* Ge₃AsTe₆ [P2₁/m]: r²SCAN+rVV10 bulk elastic modulus 28 GPa